DFT results

PBE0 gives InGa₂AlP₄ in P3m1 a theoretical smallest direct gap of 2.561 eV.